First-principles data

Ga3NAs2 [Imm2] by PBEsol → cell volume per atom 18.2 A^3/atom
ordered GeS₀.₅Se₀.₅ [I4₁/amd] by r2SCAN (remark: without LO-TO splitting) → highest optical phonon frequency at Γ 189 cm-1